At the HSE06 level, Hf2V3Rh (space group R-3m) (+1% biaxial strain in the (0001) plane) shows a theoretical VBM–CBM gap of 0.00 eV.